Relaxed structures from a DFT study of interstitial O near the interface of amorphous HfO2 on amorphous In3GaZn2O8

They can include metastable forms and reference structures, such as a clean host or a free molecule. Learned potentials proposed many of the starting structures, and made any amorphous part.

A periodic cell (Ga10Hf40In30O161Zn20, charge +2), relaxed in HSE06:
261
Lattice="11 0 0 0 11 0 0 0 26.6804" pbc="T T T"
O 4.357 5.757 0.341
In 1.726 9.235 0.292
O 5.082 10.985 0.52
O 3.479 8.265 0.733
Ga 0.827 4.062 0.753
O 10.508 5.378 0.907
In 9.63 1.808 0.953
Zn 5.082 1.85 1.095
O 0.409 7.767 1.119
O 7.03 5.278 1.42
Zn 6.904 7.368 1.437
O 7.454 9.659 1.485
O 8.858 7.333 1.559
In 9.63 9.38 1.799
O 0.595 2.578 1.904
O 0.717 10.186 1.928
In 1.889 0.927 1.98
O 1.939 5.041 1.975
In 4.856 9.495 1.969
In 3.668 6.5 2.117
Zn 7.231 0.383 2.337
In 8.898 5.257 2.338
O 3.565 2.134 2.416
Zn 5.937 4.108 2.449
Ga 0.743 6.446 2.403
O 9.255 0.397 2.479
O 6.436 2.255 2.517
O 9.173 3.199 2.758
O 5.386 7.604 2.773
O 3.126 10.389 2.946
Zn 3.028 3.791 3.272
O 2.128 7.328 3.282
O 4.606 5.014 3.457
O 5.78 10.673 3.564
O 10.505 5.94 3.653
In 1.566 9.22 3.741
Zn 4.246 0.846 3.818
Zn 7.783 2.421 3.946
O 10.281 9.082 3.895
In 0 3.368 3.975
O 7.905 5.626 4.221
O 0.677 1.287 4.28
In 9.968 0.109 4.511
In 5.774 6.565 4.659
In 9.245 7.375 4.665
O 1.857 3.929 4.778
O 8.028 0.654 4.922
O 7.286 8.073 4.897
In 6.643 9.914 5.334
O 3.49 1.333 5.471
O 7.084 3.081 5.648
O 9.81 3.672 5.631
O 3.858 6.877 5.732
Ga 8.102 4.646 5.823
O 1.885 9.194 5.801
In 1.543 1.234 6.219
In 2.613 5.232 6.199
O 6.327 5.475 6.33
O 4.755 9.7 6.36
O 10.702 0.044 6.519
O 9.913 7.937 6.536
Ga 3.403 8.43 6.587
Zn 5.515 3.579 6.814
Ga 4.265 0.415 6.868
In 7.641 1.421 6.905
Zn 0.321 9.181 6.957
O 7.465 10.364 7.204
O 5.587 1.56 7.382
O 8.816 5.335 7.421
O 3.83 4.19 7.46
O 1.027 5.516 7.454
In 10.562 3.984 7.64
O 2.741 0.351 7.872
O 0.85 2.288 7.908
Ga 9.16 7.069 7.919
O 9.079 2.287 8.053
Zn 6.488 6.027 8.133
O 2.973 8.095 8.4
In 10.32 0.568 8.546
O 7.567 7.574 8.736
O 6.379 4.048 8.771
O 0.525 9.741 8.87
Zn 1.431 6.682 8.958
In 7.06 9.67 9.083
Zn 2.151 2.018 9.334
O 10.421 7.018 9.272
Zn 5.444 1.321 9.379
In 4.378 4.454 9.471
In 2.644 9.917 9.461
O 5.005 10.394 9.584
In 8.035 3.293 9.72
O 5.344 6.405 9.739
O 9.074 10.031 9.725
O 7.303 1.204 9.76
O 10.002 4.232 9.769
O 4.026 2.468 9.889
O 2.726 5.626 10.168
Ga 10.522 8.781 10.247
O 10.419 1.212 10.491
In 3.755 7.364 10.649
O 2.323 0.504 10.72
Ga 9.772 5.898 10.745
O 1.368 7.92 10.731
In 6.967 7.069 11.032
O 1.66 2.987 11.135
O 7.971 5.277 11.147
O 6.656 9.101 11.163
In 8.557 0.54 11.264
O 9.156 7.645 11.296
O 3.562 9.172 11.549
Ga 5.164 10.157 11.541
In 10.626 3.036 11.55
Zn 0.751 0.366 11.786
O 8.518 2.698 11.786
In 3.583 1.933 11.905
In 2.098 4.801 12.005
O 10.818 9.661 12.029
O 10.909 5.225 12.091
O 5.472 0.922 12.228
O 4.065 4.041 12.163
O 5.16 6.807 12.446
Zn 7.89 4.197 12.796
In 1.33 8.326 12.771
O 10.849 1.509 13.11
In 9.095 8.736 13.067
O 8.171 10.696 13.1
Ga 4.911 5.18 13.281
O 2.147 6.421 13.442
O 2.672 0.978 13.532
O 5.229 9.919 13.671
O 1.288 3.868 13.907
O 6.422 4.366 13.92
O 10.642 7.529 13.863
O 7.578 7.633 13.891
Zn 5.717 8.067 13.887
Hf 6.36 0.509 14.195
Hf 0.209 5.63 14.2
O 9.373 4.38 14.275
Zn 3.395 10.341 14.305
Zn 9.783 0.637 14.586
Hf 1.242 1.983 14.611
O 2.249 8.756 14.64
O 4.195 5.332 15.009
O 5.224 2.015 15.114
O 9.389 5.404 15.323
O 0.489 10.895 15.307
O 8.054 0.729 15.365
Hf 3.037 7 15.43
Zn 7.848 6.793 15.546
O 4.814 8.019 15.646
O 10.523 2.31 15.66
Hf 5.729 4.001 15.854
O 1.263 6.022 15.958
O 2.448 2.35 16.214
O 5.908 10.853 16.181
O 3.177 10.709 16.257
O 7.424 2.99 16.514
Hf 9.358 3.589 16.499
O 6.622 5.647 16.531
Hf 1.376 9.779 16.648
Hf 4.287 1.27 16.835
O 7.508 8.128 16.985
Hf 5.667 9.057 17.172
Hf 7.684 0.929 17.32
O 2.519 7.869 17.328
O 10.865 8.426 17.332
O 4.497 3.496 17.373
O 9.557 6.415 17.458
O 0.12 4.169 17.586
O 9.365 10.752 17.699
Hf 2.051 3.356 17.884
O 8.855 5.242 17.941
Hf 0.678 6.556 17.875
O 9.214 2.258 18.186
O 5.873 1.342 18.295
Hf 9.034 8.756 18.276
Hf 6.879 6.236 18.438
O 1.263 10.761 18.428
O 5.258 7.49 18.477
O 7.138 10.084 18.53
O 4.409 9.971 18.56
O 3.325 1.902 18.678
O 2.167 5.184 18.787
O 0.875 2.208 19.104
Hf 10.474 0.578 19.211
O 6.049 4.784 19.313
Hf 3.555 8.208 19.444
Hf 5.198 3.006 19.478
Hf 10.207 3.717 19.514
O 10.717 5.834 19.644
O 8.251 7.299 19.573
O 1.445 7.693 19.721
O 10.037 9.489 19.919
Hf 2.48 0.692 20.097
Hf 5.878 10.718 20.069
O 6.791 2.42 20.506
O 8.655 4.505 20.559
O 4.481 1.069 20.728
O 9.834 1.968 20.672
Hf 1.547 5.773 20.742
O 3.596 6.615 20.715
O 2.65 9.714 20.735
O 5.027 9.063 20.921
O 0.598 0.193 20.983
O 0.505 3.964 21.114
O 4.257 3.723 21.153
Hf 9.261 6.332 21.156
Hf 0.643 9.084 21.219
O 7.291 10.634 21.427
O 2.272 1.907 21.738
O 0.089 6.983 21.909
Hf 7.517 3.481 21.971
Hf 0.284 2.091 22.136
O 8.053 7.598 22.158
Hf 4.4 5.504 22.281
O 6.416 5.2 22.371
O 2.264 5.631 22.608
Hf 3.881 9.135 22.632
Hf 4.14 2.154 22.669
Hf 8.173 9.518 22.711
O 1.942 8.566 22.825
O 10.201 9.416 22.787
O 8.854 5.282 23
O 4.188 0.036 23.122
O 6.204 2.366 23.221
O 8.924 2.581 23.242
O 4.795 7.374 23.285
O 0.595 0.654 23.736
O 4.052 4.045 23.656
O 0.436 3.224 23.836
Hf 7.266 6.563 23.817
Hf 1.352 6.885 23.878
O 7.251 8.625 24.301
O 8.615 10.897 24.265
Hf 9.727 4.2 24.548
O 3.207 1.822 24.568
Hf 7.533 1.688 24.652
Hf 10.504 10.231 24.715
O 6.133 0.195 24.926
O 10.934 5.897 24.905
O 3.751 9.197 24.856
O 5.756 5.797 25.004
O 2.812 6.318 25.087
Hf 4.129 0.115 25.273
Hf 1.176 1.884 25.284
O 0.59 8.497 25.256
O 8.023 3.504 25.43
O 8.447 6.204 25.44
Hf 3.845 4.332 25.626
Hf 4.504 7.392 25.616
Hf 7.283 9.903 26.105
O 10.854 0.544 26.207
O 10.579 3.104 26.203
O 9.291 9.133 26.217
O 2.153 3.505 26.28
Zn 6.748 4.648 26.306
O 5.262 3.168 26.4
Hf 10.027 7.1 26.371
O 2.39 0.286 26.523
O 7.95 0.969 26.614
O 6.043 8.299 26.596

A periodic cell (Ga10Hf40In30O161Zn20, charge +1, net moment 1 μB), relaxed in HSE06:
261
Lattice="11 0 0 0 11 0 0 0 26.6804" pbc="T T T"
O 4.347 5.783 0.337
In 1.722 9.247 0.284
O 5.051 0.036 0.547
O 3.484 8.29 0.725
Ga 0.831 4.083 0.763
O 10.506 5.396 0.923
In 9.642 1.83 0.965
Zn 5.058 1.896 1.123
O 0.414 7.785 1.128
O 7.031 5.315 1.429
Zn 6.904 7.4 1.429
O 7.43 9.675 1.473
O 8.859 7.362 1.569
In 9.607 9.405 1.799
O 0.594 2.597 1.917
O 0.692 10.218 1.907
In 1.891 0.95 1.954
O 1.939 5.071 1.976
In 4.847 9.526 1.973
In 3.658 6.532 2.115
Zn 7.209 0.423 2.295
O 3.551 2.162 2.442
In 8.894 5.279 2.355
Ga 0.733 6.464 2.415
O 9.227 0.419 2.487
O 6.439 2.295 2.52
Zn 5.938 4.145 2.451
O 9.166 3.219 2.774
O 5.378 7.635 2.761
O 3.105 10.414 2.93
Zn 3.02 3.827 3.285
O 2.116 7.366 3.278
O 4.601 5.046 3.45
O 5.764 10.717 3.553
O 10.488 5.98 3.663
In 1.518 9.257 3.699
Zn 4.207 0.855 3.844
O 10.242 9.108 3.889
Zn 7.761 2.447 3.974
In 10.991 3.367 4.001
O 7.884 5.645 4.239
O 0.643 1.294 4.301
In 9.922 0.129 4.52
In 5.75 6.598 4.663
In 9.215 7.401 4.668
O 1.836 3.995 4.767
O 7.26 8.111 4.883
O 7.993 0.692 4.954
In 6.615 9.953 5.326
O 3.446 1.328 5.497
O 9.785 3.69 5.637
O 7.049 3.111 5.68
O 3.81 6.917 5.676
O 1.824 9.309 5.746
Ga 8.073 4.67 5.848
In 1.506 1.134 6.238
In 2.578 5.278 6.215
O 6.299 5.529 6.349
O 4.718 9.717 6.326
O 10.634 0.029 6.521
Ga 3.329 8.478 6.511
O 9.88 7.925 6.551
Ga 4.231 0.414 6.897
Zn 5.483 3.613 6.851
In 7.595 1.446 6.955
Zn 0.294 9.169 6.971
O 7.406 10.382 7.212
O 5.534 1.587 7.39
O 3.81 4.264 7.482
O 8.791 5.316 7.45
O 1 5.519 7.487
In 10.555 3.979 7.645
O 2.713 0.299 7.909
O 0.827 2.254 7.91
Ga 9.13 7.046 7.935
O 9.057 2.32 8.07
Zn 6.36 6.067 8.164
O 2.802 8.115 8.245
In 10.286 0.584 8.541
O 7.523 7.562 8.746
O 6.315 4.103 8.797
O 0.453 9.771 8.864
Zn 1.455 6.732 8.973
In 6.993 9.65 9.076
Zn 2.144 1.924 9.313
O 10.378 7.03 9.292
Zn 5.381 1.325 9.394
In 4.297 4.476 9.517
In 2.591 9.786 9.512
O 4.99 10.392 9.584
O 7.245 1.3 9.712
In 7.993 3.381 9.737
O 9.002 10.046 9.722
O 10.006 4.261 9.771
O 5.277 6.43 9.835
O 3.965 2.473 9.884
O 2.667 5.669 10.233
Ga 10.477 8.807 10.254
O 10.396 1.198 10.495
O 2.309 0.455 10.728
O 1.289 8.022 10.698
Ga 9.784 5.928 10.783
In 7.008 7.077 10.994
In 3.796 7.181 11.124
In 8.473 0.581 11.188
O 1.64 2.976 11.184
O 8 5.278 11.178
O 6.628 9.099 11.178
O 9.146 7.686 11.348
In 10.595 3.052 11.487
O 3.529 9.138 11.533
Ga 5.12 10.131 11.541
Zn 0.733 0.395 11.798
O 8.511 2.704 11.769
In 3.517 1.922 11.915
O 4.027 4.058 12.12
In 2.028 4.808 12.07
O 10.802 9.705 12.072
O 5.366 0.89 12.237
O 10.871 5.235 12.155
O 5.418 6.734 12.557
In 1.335 8.331 12.757
Zn 8.032 4.213 12.901
O 8.084 10.809 13.041
O 10.855 1.583 13.108
In 9.14 8.848 13.109
O 2.615 6.603 13.151
Ga 4.993 5.067 13.263
O 2.553 1.015 13.586
O 5.147 9.846 13.651
O 6.397 4.072 13.841
O 10.702 7.5 13.821
O 1.263 4.01 13.963
Zn 5.868 8.062 13.976
O 7.737 7.812 14.121
Hf 6.26 0.44 14.218
Zn 9.418 1.064 14.29
Zn 3.327 10.367 14.347
O 9.206 4.576 14.408
Hf 10.951 5.622 14.353
Hf 1.17 2.166 14.633
O 2.225 8.752 14.661
O 4.305 5.276 14.991
O 10.407 10.327 14.998
O 5.17 1.941 15.13
Hf 3.151 6.968 15.286
O 7.939 0.604 15.388
O 0.54 10.799 15.426
O 10.392 2.363 15.6
Zn 8.263 6.742 15.576
O 4.896 7.947 15.678
Hf 5.798 3.915 15.817
O 1.476 5.963 15.8
O 2.395 2.336 16.235
O 9.994 5.951 16.236
O 5.757 10.72 16.154
O 3.038 10.726 16.303
Hf 9.269 3.861 16.432
O 6.922 5.49 16.392
O 7.468 2.874 16.46
Hf 4.32 1.186 16.866
Hf 1.535 9.521 16.918
O 7.666 7.952 17.079
Hf 5.821 8.923 17.202
Hf 7.807 0.96 17.34
O 4.567 3.394 17.349
O 2.56 7.815 17.297
O 10.84 8.251 17.444
O 0.166 4.097 17.555
Hf 0.61 6.322 17.642
O 9.494 10.71 17.685
Hf 2.075 3.295 17.924
O 9.272 2.109 18.24
O 8.686 4.692 18.198
O 5.95 1.278 18.31
Hf 7.115 6.033 18.359
Hf 9.058 8.831 18.362
O 5.36 7.4 18.47
O 4.504 9.89 18.535
O 7.231 10.047 18.506
O 1.333 10.607 18.563
O 3.375 1.846 18.698
O 2.171 5.184 18.696
O 0.919 2.12 19.113
Hf 10.502 0.579 19.263
O 6.005 4.782 19.276
Hf 10.078 3.691 19.44
Hf 5.256 2.989 19.468
O 10.714 5.878 19.513
O 8.382 7.208 19.51
Hf 3.714 8.14 19.497
O 1.588 7.748 19.813
O 10.042 9.509 20.011
Hf 5.914 10.702 20.037
Hf 2.522 0.683 20.151
O 6.852 2.439 20.51
Hf 1.564 5.793 20.648
O 4.543 1.036 20.748
O 9.847 1.959 20.704
O 8.726 4.511 20.715
O 3.68 6.499 20.66
O 2.755 9.742 20.816
O 5.091 9.023 20.933
O 0.649 0.207 21.035
O 0.511 3.996 21.03
O 4.337 3.687 21.171
Hf 9.323 6.348 21.159
Hf 0.736 9.089 21.222
O 7.343 10.627 21.374
O 2.318 1.946 21.748
O 0.132 6.988 21.881
Hf 7.513 3.491 22.003
Hf 0.327 2.162 22.106
O 8.066 7.61 22.11
Hf 4.417 5.492 22.278
O 6.435 5.211 22.395
O 2.275 5.646 22.546
Hf 4.178 2.157 22.686
Hf 3.914 9.162 22.652
Hf 8.233 9.524 22.673
O 10.247 9.4 22.811
O 1.98 8.571 22.857
O 4.227 0.057 23.149
O 8.879 5.357 23.071
O 6.22 2.364 23.259
O 8.924 2.619 23.276
O 4.806 7.381 23.284
O 0.611 0.69 23.736
O 4.051 4.045 23.661
O 0.446 3.265 23.831
Hf 7.287 6.588 23.814
Hf 1.364 6.869 23.842
O 8.636 10.915 24.249
O 7.301 8.649 24.267
O 3.226 1.837 24.59
Hf 9.732 4.224 24.565
Hf 7.559 1.701 24.679
Hf 10.53 10.255 24.705
O 10.95 5.917 24.921
O 3.77 9.217 24.864
O 6.153 0.204 24.955
O 5.772 5.812 25.005
O 2.827 6.31 25.052
Hf 4.143 0.135 25.298
Hf 1.181 1.909 25.279
O 0.604 8.512 25.256
O 8.042 3.514 25.474
O 8.44 6.242 25.479
Hf 3.852 4.343 25.628
Hf 4.507 7.399 25.607
Hf 7.313 9.899 26.082
O 10.859 0.578 26.204
O 10.598 3.128 26.213
O 9.312 9.158 26.222
O 2.165 3.521 26.296
Zn 6.766 4.684 26.311
O 5.272 3.199 26.421
Hf 10.041 7.119 26.375
O 2.385 0.3 26.522
O 7.97 0.971 26.63
O 6.062 8.31 26.555

A periodic cell (Ga10Hf40In30O161Zn20, charge +1, net moment 1 μB), relaxed in HSE06:
261
Lattice="11 0 0 0 11 0 0 0 26.6804" pbc="T T T"
O 4.343 5.775 0.338
In 1.719 9.239 0.281
O 5.045 0.032 0.547
O 3.481 8.283 0.728
Ga 0.831 4.077 0.76
O 10.505 5.389 0.923
In 9.641 1.825 0.962
Zn 5.052 1.892 1.119
O 0.41 7.78 1.129
O 7.028 5.311 1.429
Zn 6.903 7.396 1.428
O 7.427 9.665 1.472
O 8.857 7.355 1.572
In 9.607 9.399 1.797
In 1.89 0.945 1.948
O 0.592 2.593 1.915
O 0.692 10.214 1.906
O 1.937 5.065 1.977
In 4.846 9.522 1.971
In 3.656 6.527 2.115
Zn 7.206 0.423 2.275
O 3.548 2.16 2.439
Zn 5.929 4.142 2.447
In 8.891 5.276 2.353
Ga 0.731 6.459 2.414
O 9.224 0.414 2.483
O 6.435 2.293 2.516
O 9.164 3.216 2.775
O 5.377 7.631 2.762
O 3.106 10.411 2.929
Zn 3.017 3.822 3.286
O 2.114 7.36 3.28
O 4.598 5.044 3.454
O 5.767 10.717 3.547
O 10.487 5.973 3.664
In 1.518 9.253 3.696
Zn 4.209 0.854 3.838
O 10.243 9.108 3.888
Zn 7.755 2.445 3.968
In 10.99 3.372 3.997
O 7.884 5.65 4.238
O 0.643 1.299 4.298
In 9.925 0.132 4.513
In 5.752 6.601 4.66
In 9.217 7.402 4.665
O 1.835 3.992 4.771
O 7.262 8.115 4.887
O 7.997 0.697 4.954
In 6.62 9.959 5.321
O 3.451 1.333 5.492
O 9.787 3.698 5.637
O 7.051 3.118 5.676
O 3.813 6.924 5.676
O 1.827 9.314 5.743
Ga 8.076 4.675 5.845
In 1.51 1.146 6.232
In 2.579 5.285 6.209
O 6.299 5.534 6.347
O 4.722 9.725 6.325
O 10.639 0.039 6.517
O 9.883 7.934 6.547
Ga 3.332 8.487 6.508
Zn 5.484 3.623 6.85
Ga 4.236 0.423 6.894
In 7.6 1.455 6.951
Zn 0.297 9.18 6.968
O 7.407 10.392 7.21
O 5.537 1.599 7.387
O 8.793 5.325 7.448
O 3.809 4.273 7.482
O 1.002 5.532 7.482
In 10.56 3.99 7.64
O 2.719 0.312 7.908
O 0.833 2.265 7.907
Ga 9.135 7.055 7.931
O 9.062 2.331 8.067
Zn 6.361 6.08 8.16
O 2.805 8.129 8.244
In 10.295 0.6 8.535
O 7.527 7.571 8.743
O 6.314 4.12 8.796
O 0.457 9.785 8.862
Zn 1.459 6.748 8.965
In 6.998 9.657 9.071
Zn 2.153 1.936 9.309
O 10.383 7.045 9.29
Zn 5.386 1.343 9.388
In 4.297 4.495 9.515
In 2.597 9.799 9.511
O 5.003 10.409 9.579
O 7.248 1.333 9.713
In 7.996 3.401 9.732
O 9.005 10.063 9.715
O 10.009 4.275 9.766
O 5.274 6.45 9.832
O 3.97 2.49 9.887
O 2.666 5.69 10.227
Ga 10.481 8.823 10.25
O 10.405 1.214 10.491
O 2.321 0.471 10.726
O 1.296 8.045 10.7
Ga 9.782 5.944 10.777
In 7.004 7.089 10.989
In 3.795 7.199 11.13
In 8.48 0.6 11.176
O 1.64 2.989 11.194
O 7.997 5.29 11.166
O 6.636 9.113 11.179
O 9.143 7.7 11.342
In 10.599 3.069 11.481
O 3.544 9.159 11.533
Ga 5.131 10.151 11.535
Zn 0.743 0.403 11.784
O 8.526 2.721 11.778
In 3.535 1.942 11.917
O 4.021 4.083 12.117
In 2.022 4.836 12.062
O 10.799 9.721 12.073
O 5.383 0.899 12.237
O 10.866 5.26 12.15
O 5.424 6.749 12.559
In 1.33 8.35 12.761
Zn 8.016 4.234 12.893
O 8.101 10.826 13.024
O 10.863 1.562 13.114
O 2.622 6.632 13.147
In 9.127 8.867 13.096
Ga 4.981 5.088 13.271
O 2.569 1.046 13.585
O 5.165 9.869 13.674
O 6.377 4.066 13.825
O 10.69 7.528 13.83
O 1.261 4.055 13.945
Zn 5.865 8.073 13.98
O 7.736 7.843 14.135
Hf 6.298 0.439 14.22
Zn 9.435 1.136 14.293
O 9.174 4.623 14.4
Hf 10.932 5.644 14.356
Zn 3.343 10.399 14.368
Hf 1.186 2.213 14.613
O 2.217 8.786 14.657
O 4.302 5.292 15.001
O 5.171 1.918 15.123
Hf 3.139 6.99 15.296
O 10.82 10.092 15.287
O 8.028 0.548 15.367
O 0.671 0.061 15.503
O 10.389 2.438 15.562
Zn 8.253 6.744 15.573
O 4.89 7.963 15.677
Hf 5.791 3.894 15.805
O 1.461 5.976 15.794
O 2.39 2.329 16.227
O 9.983 5.954 16.246
O 5.859 10.746 16.188
O 3.12 10.666 16.335
O 7.462 2.833 16.421
Hf 9.235 3.883 16.433
O 6.947 5.45 16.387
Hf 1.444 9.534 16.843
Hf 4.333 1.163 16.877
O 7.644 7.931 17.092
Hf 5.81 8.922 17.214
Hf 7.798 0.918 17.323
O 4.577 3.382 17.344
O 2.521 7.839 17.276
O 10.814 8.214 17.5
O 0.15 4.089 17.558
Hf 0.61 6.318 17.655
O 9.484 10.673 17.677
Hf 2.056 3.281 17.921
O 9.26 2.078 18.231
O 8.663 4.668 18.214
O 5.952 1.269 18.324
Hf 7.094 6.021 18.359
Hf 9.039 8.802 18.387
O 5.335 7.385 18.459
O 7.227 10.029 18.53
O 1.303 10.593 18.525
O 4.514 9.887 18.551
O 3.368 1.837 18.689
O 2.169 5.167 18.697
O 0.909 2.103 19.108
Hf 10.49 0.555 19.252
O 5.991 4.775 19.287
Hf 10.067 3.666 19.439
Hf 5.246 2.978 19.468
O 10.702 5.854 19.521
O 8.359 7.177 19.522
Hf 3.688 8.138 19.485
O 1.57 7.724 19.811
O 10.018 9.496 20.029
Hf 5.91 10.696 20.049
Hf 2.51 0.666 20.135
O 6.834 2.428 20.521
O 4.527 1.028 20.745
O 9.841 1.936 20.699
O 8.726 4.482 20.728
Hf 1.555 5.774 20.651
O 3.668 6.501 20.661
O 2.742 9.725 20.799
O 5.081 9.013 20.935
O 0.644 0.186 21.021
O 0.507 3.973 21.027
O 4.319 3.678 21.168
Hf 9.315 6.323 21.165
Hf 0.725 9.07 21.221
O 7.333 10.621 21.395
O 2.309 1.923 21.739
O 0.123 6.969 21.887
Hf 7.5 3.478 22.011
Hf 0.321 2.142 22.099
O 8.065 7.596 22.115
Hf 4.409 5.483 22.27
O 6.426 5.202 22.395
O 2.269 5.633 22.547
Hf 3.909 9.148 22.647
Hf 4.166 2.145 22.68
Hf 8.232 9.51 22.676
O 10.246 9.387 22.816
O 1.974 8.558 22.851
O 4.221 0.043 23.145
O 8.869 5.343 23.077
O 6.207 2.353 23.267
O 8.914 2.604 23.279
O 4.801 7.37 23.287
O 0.608 0.676 23.733
O 4.044 4.036 23.657
O 0.438 3.249 23.825
Hf 7.28 6.578 23.816
Hf 1.358 6.858 23.841
O 7.297 8.637 24.27
O 8.631 10.902 24.255
O 3.219 1.825 24.584
Hf 9.729 4.208 24.563
Hf 7.551 1.69 24.682
Hf 10.527 10.244 24.706
O 10.944 5.905 24.919
O 3.762 9.207 24.865
O 6.149 0.189 24.956
O 5.765 5.8 25.008
O 2.821 6.301 25.054
Hf 4.139 0.124 25.293
Hf 1.178 1.9 25.274
O 0.601 8.501 25.256
O 8.04 3.503 25.478
O 8.432 6.239 25.484
Hf 3.851 4.336 25.624
Hf 4.501 7.39 25.607
Hf 7.311 9.887 26.08
O 10.855 0.572 26.203
O 10.597 3.121 26.212
O 9.311 9.149 26.224
O 2.163 3.512 26.293
Zn 6.765 4.676 26.312
O 5.271 3.19 26.415
Hf 10.038 7.109 26.374
O 2.381 0.292 26.52
O 7.963 0.962 26.636
O 6.056 8.302 26.555
